Computed values

formula	space group	case	theory	remark	²⁹Si isotropic hyperfine coupling constant [MHz]	anisotropic part b of the silicon-29 hyperfine interaction (where A∥ = a + 2b) [MHz]
4H-silicon carbide	-	pair made of a magnesium-on-silicon substitution and a fluorine-on-carbon substitution, 4H polytype, charge 0, spin 1/2, on the hexagonal site of C and the quasi-cubic site of Si, about C1 symmetry, nucleus: Si with 4 C at 1.87 to 1.89 Å, 2.92 Å from the atom with the most spin	r2SCAN on HSE06 geometries	this charge is never the stable one; the isotropic part lacks core polarization	-30.4	-2.62
HfSiO4	I41/amd	B on Si's site next to F on O's site, charge -1, spin 1/2, about Cs symmetry, nucleus: Si with 4 O at 1.65 to 1.70 Å, 2.55 Å from the atom with the most spin	DD-PBE0 on HSE06 geometries	this charge is never the stable one; the isotropic part lacks core polarization	-124	-16.3
diamond cubic Si	Fd-3m	Al on Si's site next to Te on Si's site, charge 0, spin 1/2, about C3v symmetry, nucleus: Si with 4 Si at 2.35 to 2.36 Å, 5.77 Å from the atom with the most spin, mean of 3 alike	HSE	the cell is far too small for this state; the isotropic part lacks core polarization	-21.7	-0.19